Simulation summary

Within DFT (r2SCAN), orthorhombic ZnPd2Ca2 (Immm, #71) (shear strain of +1.8% between the [010] and [100] directions) is found to have a ⟨dNN⟩ of 2.743 angstrom, a shortest Ca nearest-neighbour distance of 3.012 angstrom and a distance from Ca to its farthest first-shell neighbor of 3.707 angstrom.
monoclinic ordered Cd0.4Hg0.4Zn0.2Se0.6S0.4 (Cm, #8) (under biaxial strain of +2% in the (100) plane, other dimensions fixed) was studied in hybrid DFT (HSE06), where its ⟨dNN⟩ equals 2.558 angstrom, its shortest Hg nearest-neighbour distance equals 2.592 angstrom and its distance from Hg to its farthest first-shell neighbor equals 2.710 angstrom.
RbMnVF6 (P312) (on the lattice of KMnVF6) was studied in DFT (r2SCAN), where its ⟨dNN⟩ equals 2.045 angstrom and its average distance from the Rb site to its 6 nearest neighbors equals 2.686 angstrom.
tetragonal PtRu3 (I4/mmm, #139) (lattice fixed to that of Co3Pt) was studied in DFT (PBEsol), where its ⟨dNN⟩ equals 2.535 angstrom and its average distance from the Ru site to its 12 nearest neighbors equals 2.549 angstrom.
tetragonal Cd2ZnTi (P4/mmm, #123) (lattice fixed to that of TiZnIn2) was studied in DFT (PBEsol), where its ⟨dNN⟩ equals 2.935 angstrom and its average distance from the Cd site to its 12 nearest neighbors equals 2.949 angstrom.
Within DFT (r2SCAN), trigonal VNaCs2I6 (P-3m1, #164) (shear strain of +3% between the [1-100] and [0001] directions) is found to have a ⟨dNN⟩ of 3.070 angstrom, a shortest Na nearest-neighbour distance of 3.090 angstrom and a distance from Na to its farthest first-shell neighbor of 3.113 angstrom.
Within DFT (PBEsol), Nb2Co4Si3 (P-3m1) (on the lattice of Nb2Co4Al3) is found to have a ⟨dNN⟩ of 2.494 angstrom and an average distance from the Si site to its 14 nearest neighbors of 2.764 angstrom.
hexagonal Pd5Co (P-62m, #189) (↑↑↓ spin order) was studied in DFT (PBEsol), where its ⟨dNN⟩ equals 2.679 angstrom.
tetragonal zinc nitride (I4/mmm, #139) (lattice fixed to that of Mn3N2) was studied in DFT (PBEsol), where its ⟨dNN⟩ equals 1.881 angstrom and its d_avg (Zn site to first-shell neighbours) equals 1.981 angstrom.
hexagonal Nb3MnSi2Sn2 (P-6m2, #187) (lattice fixed to that of Nb3TiSi2Sn2) was studied in DFT (r2SCAN), where its ⟨dNN⟩ equals 2.570 angstrom and its average distance from the Mn site to its 3 nearest neighbors equals 2.374 angstrom.
Within DFT (r2SCAN), monoclinic ordered Hf0.5Zr0.5Mo2O8 (Pm, #6) (under biaxial strain of +1.6% in the (001) plane, other dimensions fixed) is found to have a ⟨dNN⟩ of 1.787 angstrom, a shortest Mo nearest-neighbour distance of 1.693 angstrom and a distance from Mo to its farthest first-shell neighbor of 1.814 angstrom.
Within DFT (r2SCAN), trigonal BaSi2 (P-3m1) (+1.5% biaxial strain in the (11-20) plane, other dimensions held) is found to have a ⟨dNN⟩ of 2.751 angstrom, a shortest Ba nearest-neighbour distance of 3.336 angstrom and a distance from Ba to its farthest first-shell neighbor of 3.357 angstrom.
cubic germanium monosulfide (Fm-3m, #225) (lattice fixed to that of GeSe) was studied in DFT (r2SCAN), where its ⟨dNN⟩ equals 2.808 angstrom and its average distance from the S site to its 6 nearest neighbors equals 2.808 angstrom.
monoclinic Mo9Ta2 (C2/m, #12) (shear strain of +1.5% between the [001] and [010] directions) was studied in DFT (r2SCAN), where its ⟨dNN⟩ equals 2.714 angstrom, its shortest Ta nearest-neighbour distance equals 2.760 angstrom and its distance from Ta to its farthest first-shell neighbor equals 2.799 angstrom.
Within hybrid DFT (HSE06), Ca4GeTe2S3 (C2) (-2.4% uniaxial strain along [100], other dimensions held) is found to have a ⟨dNN⟩ of 2.749 angstrom, a shortest S nearest-neighbour distance of 2.406 angstrom and a distance from S to its farthest first-shell neighbor of 3.045 angstrom.
Within hybrid DFT (HSE06), 8H-silicon carbide (P6_3mc, #186) (shear strain of +1.8% between the [11-20] and [1-100] directions) is found to have a ⟨dNN⟩ of 1.875 angstrom, a shortest C nearest-neighbour distance of 1.874 angstrom and a distance from C to its farthest first-shell neighbor of 1.889 angstrom.
Within rev-vdW-DF2, monoclinic PtVS2Se2 (Pm, #6) (lattice fixed to that of TaPtS2Se2) is found to have a ⟨dNN⟩ of 2.407 angstrom and an average distance from the V site to its 6 nearest neighbors of 2.460 angstrom.
K2CuAuBr6 (I4/mmm) (on the lattice of K2CuAuCl6) was studied in DFT (r2SCAN), where its ⟨dNN⟩ equals 2.654 angstrom and its d_avg (Br site to first-shell neighbours) equals 2.457 angstrom.
R-phase TiNi (P-3, #147) (+1% [0001] uniaxial strain, lateral dimensions fixed) was studied in DFT (r2SCAN), where its ⟨dNN⟩ equals 2.468 angstrom, its shortest Ti nearest-neighbour distance equals 2.391 angstrom and its distance from Ti to its farthest first-shell neighbor equals 3.216 angstrom.
Within DFT (r2SCAN), tetragonal CoPtSr2Si2 (P-4m2, #115) (under biaxial strain of +1.6% in the (001) plane, other dimensions fixed) is found to have a ⟨dNN⟩ of 2.650 angstrom, a shortest Sr nearest-neighbour distance of 3.203 angstrom and a distance from Sr to its farthest first-shell neighbor of 3.408 angstrom.
Within DFT (r2SCAN), tetragonal ordered Ta0.5Nb0.5W3 (P4/mmm, #123) (under biaxial strain of +3% in the (001) plane, other dimensions fixed) is found to have a ⟨dNN⟩ of 2.825 angstrom, a shortest W nearest-neighbour distance of 2.825 angstrom and a distance from W to its farthest first-shell neighbor of 2.826 angstrom.
Hg4SSeTe2 (I-4) (+2.4% biaxial strain in the (100) plane, other dimensions held) was studied in DFT (r2SCAN), where its ⟨dNN⟩ equals 2.709 angstrom, its shortest Hg nearest-neighbour distance equals 2.634 angstrom and its distance from Hg to its farthest first-shell neighbor equals 2.888 angstrom.
monoclinic ZrCu (Cm, #8) (-4.5% [001] uniaxial strain, lateral dimensions fixed) was studied in DFT (r2SCAN), where its ⟨dNN⟩ equals 2.595 angstrom, its shortest Zr nearest-neighbour distance equals 2.588 angstrom and its distance from Zr to its farthest first-shell neighbor equals 3.355 angstrom.
Within DFT (r2SCAN), monoclinic Sn2As3O10 (Cm, #8) (lattice fixed to that of Sn2P3O10) is found to have a ⟨dNN⟩ of 1.749 angstrom and an average distance from the As site to its 4 nearest neighbors of 1.706 angstrom.
Within DFT (r2SCAN), WNi3 (P21/m) (on the lattice of TaNi3) is found to have a ⟨dNN⟩ of 2.528 angstrom and an average distance from the W site to its 12 nearest neighbors of 2.573 angstrom.
Within DFT (r2SCAN), tetragonal ordered Sr0.5Ca0.5CdO2 (I4/mmm, #139) (lattice fixed to that of SrCaCu2O4) is found to have a ⟨dNN⟩ of 2.095 angstrom and an average distance from the Cd site to its 4 nearest neighbors of 1.942 angstrom.
Within r2SCAN+D3(BJ), orthorhombic IrSeBr (Pmmn, #59) (lattice fixed to that of IrSBr) is found to have a ⟨dNN⟩ of 2.433 angstrom and an average distance from the Se site to its 4 nearest neighbors of 2.404 angstrom.
Within DFT (r2SCAN), tetragonal BiCuAg (I4/mmm, #139) (+2.4% [100] uniaxial strain, lateral dimensions fixed) is found to have a ⟨dNN⟩ of 2.737 angstrom, a shortest Ag nearest-neighbour distance of 2.660 angstrom and a distance from Ag to its farthest first-shell neighbor of 3.109 angstrom.
CCl2F3I (Cmce) (+2.4% uniaxial strain along [001], other dimensions held) was studied in r2SCAN+D3(BJ), where its ⟨dNN⟩ equals 1.783 angstrom, its shortest F nearest-neighbour distance equals 1.310 angstrom and its distance from F to its farthest first-shell neighbor equals 1.317 angstrom.
orthorhombic indium monosulfide (Pnnm, #58) (shear strain of +1.5% between the [010] and [001] directions) was studied in DFT (r2SCAN), where its ⟨dNN⟩ equals 2.525 angstrom, its shortest In nearest-neighbour distance equals 2.525 angstrom and its distance from In to its farthest first-shell neighbor equals 2.801 angstrom.
Within DFT (r2SCAN), orthorhombic tetraindium tritelluride (Pnnm, #58) (under biaxial strain of -4.5% in the (100) plane, other dimensions fixed) is found to have a ⟨dNN⟩ of 2.855 angstrom, a shortest In nearest-neighbour distance of 2.752 angstrom and a distance from In to its farthest first-shell neighbor of 3.366 angstrom.
Within HSE06+D3, tetragonal xenon tetrafluoride (I4/m, #87) (shear strain of +3% between the [001] and [110] directions) is found to have a ⟨dNN⟩ of 1.949 angstrom, a shortest F nearest-neighbour distance of 1.949 angstrom and a distance from F to its farthest first-shell neighbor of 1.949 angstrom.